DFT results

formula & space group & theory & remark & bulk-to-shear modulus ratio & longitudinal speed of sound [km s⁻¹] & shear sound velocity [km s⁻¹] & mean sound velocity v_m [km s⁻¹] & Θ_D [K] & κ_ph,min [W/(m K)] \\
\hline
dysprosium tungsten carbide (DyWC2) & Pnma, orthorhombic & r2SCAN meta-GGA & metallic, and in good metals electrons carry most of the heat & 1.77 & 5.70 & 3.24 & 3.60 & 456 & 1.2 \\
intermetallic Ca2MgAg3 & P63/mmc, hexagonal & r2SCAN meta-GGA & metallic, and in good metals electrons carry most of the heat & 2.46 & 3.87 & 1.99 & 2.23 & 234 & 0.54 \\
scandium silicide (ScSi) & Cmcm, orthorhombic & r2SCAN meta-GGA & metallic, and in good metals electrons carry most of the heat & 1.40 & 7.79 & 4.71 & 5.21 & 590 & 1.4 \\
MgB12C2 & Imma, orthorhombic & r2SCAN meta-GGA & - & 1.03 & 14.0 & 9.13 & 10.0 & 1540 & 4.8 \\
vanadium iron silicide (V2FeSi) & Ama2, orthorhombic & r2SCAN meta-GGA & metallic, and in good metals electrons carry most of the heat & 1.47 & 7.25 & 4.33 & 4.79 & 622 & 1.7 \\
intermetallic Co4ZnGa5 & P4/mmm, tetragonal & r2SCAN meta-GGA & metallic, and in good metals electrons carry most of the heat & 2.41 & 5.14 & 2.66 & 2.98 & 383 & 1.1 \\
2H delafossite InAgO2 & - & r2SCAN meta-GGA & - & 3.98 & 4.87 & 2.11 & 2.39 & 290 & 0.84 \\
intermetallic Fe2ZrGa & Pmma, orthorhombic & r2SCAN meta-GGA & metallic, and in good metals electrons carry most of the heat & 2.14 & 5.28 & 2.84 & 3.17 & 380 & 0.99 \\
C5H6N4O & P21 & r2SCAN+rVV10 & - & 2.10 & 4.37 & 2.36 & 2.63 & 382 & 1.2 \\
La2SnBi5 & Cmmm & r2SCAN+rVV10 & metallic, and in good metals electrons carry most of the heat & 4.17 & 2.79 & 1.19 & 1.34 & 128 & 0.30 \\
niter (KNO3) & - & r2SCAN meta-GGA & - & 2.16 & 3.84 & 2.05 & 2.29 & 274 & 0.71 \\
intermetallic RhZn5 & Cmmm, orthorhombic & r2SCAN meta-GGA & metallic, and in good metals electrons carry most of the heat & 2.87 & 4.62 & 2.25 & 2.53 & 315 & 0.89 \\
Ca5Sn2P6 & Pbam & r2SCAN meta-GGA & - & 1.71 & 5.30 & 3.04 & 3.38 & 349 & 0.76 \\
PrKP4O12 & C2/c, monoclinic & r2SCAN meta-GGA & - & 1.15 & 4.41 & 2.80 & 3.08 & 382 & 0.97 \\
intermetallic TaPd4In & C2/m, monoclinic & r2SCAN meta-GGA & metallic, and in good metals electrons carry most of the heat & 4.39 & 3.91 & 1.63 & 1.85 & 218 & 0.63 \\
Sr4Ti5Si4O22 & C2/m & r2SCAN meta-GGA & - & 2.19 & 7.43 & 3.96 & 4.42 & 572 & 1.6 \\
potassium strontium arsenide (KSrAs) & Pnma, orthorhombic & r2SCAN+rVV10 & - & 1.96 & 3.63 & 2.00 & 2.23 & 206 & 0.41 \\
scandium titanium oxide (ScTi2O5) & Cc, monoclinic & r2SCAN+U & - & 2.17 & 8.61 & 4.60 & 5.14 & 682 & 2.0 \\
hafnium cobalt aluminum germanide (Hf3CoAl3Ge2) & P-62m, hexagonal & r2SCAN meta-GGA & metallic, and in good metals electrons carry most of the heat & 1.79 & 5.09 & 2.88 & 3.20 & 375 & 0.93 \\
intermetallic Ba2AuSn & P4/mmm, tetragonal & r2SCAN meta-GGA & metallic, and in good metals electrons carry most of the heat & 1.90 & 2.78 & 1.54 & 1.72 & 157 & 0.31 \\
lanthanum yttrium sulfide (La4Y11S22) & C2/m, monoclinic & r2SCAN meta-GGA & metallic, and in good metals electrons carry most of the heat & 2.09 & 5.44 & 2.94 & 3.28 & 337 & 0.75 \\
KBiF6 & Ia-3 & r2SCAN meta-GGA & - & 2.29 & 2.54 & 1.33 & 1.49 & 172 & 0.43 \\
Hf2Pd2AlBi & I-42d & r2SCAN meta-GGA & - & 2.16 & 4.36 & 2.33 & 2.60 & 282 & 0.66 \\
Y3RhCu2 & P-3m1 & r2SCAN meta-GGA & metallic, and in good metals electrons carry most of the heat & 2.41 & 4.49 & 2.32 & 2.60 & 283 & 0.68 \\